Computed values

Hf4AuC2S (space group P-6m2), boron atom occupying a carbon lattice site, 1 out of 8 by hybrid DFT (HSE06) → density of states within about 0.4 eV of the Fermi level 0.375 states/eV per atom
SrCa3Ge2 (space group Pmc21), (110) surface, 8.5 Å film by DFT (PBEsol) (remark: doubtful: the gap is so narrow that the bands may be crossed or inverted) → computed smallest direct gap 0.134 eV
Co8Si (space group I4/mmm) by SevenNet-0 (machine-learned potential) → lowest optical phonon at the zone centre (negative if imaginary) 133.4 cm⁻¹
BaSe2S (space group P-42_1m), (100) face, d_slab = 10.6 Å by mTASK → computed band gap 2.04 eV
LaNi4Ge2 (space group I4/mcm), (101) face, d_slab = 10.5 Å by hybrid DFT (HSE06) → work function 3.47 eV
RuPt8 (space group I4/mmm), (110) face, d_slab = 11.7 Å by DFT (PBEsol) → surface energy 2.12 J/m2
Zr3AlO (space group Cmcm) by vdW-DF3-opt1 → volume 17.0 Å³/atom
AgBC4PN3 (space group R3m) by PET-MAD-S 1.6 (machine-learned potential) → formation energy 0.40 eV/atom
Ga2AlAs3 (space group Cc) by HISS+SOC → computed band gap 1.91 eV
ScNi8Au3 (space group R3m), neutral nickel vacancy defect (site 1 of 4), pure-element reservoirs, 36-atom supercell by PET-OMat-S (machine-learned potential) → formation energy 0.70 eV
MoReS4 (space group Pc), isolated sheet, 1-layer slab by TM → work function 4.42 eV
La2Ni3Si2 (space group C2/m) by HSE12 → computed band gap 0.00 eV